{"formula": "PF3", "sg": "I-43d", "case": "element: P", "xc": "BSE on r2SCAN", "BSE core-exciton binding energy of the first P K-edge peak [eV]": 6.9, "linear dichroism in P K-edge XAS [Mb]": 0.00}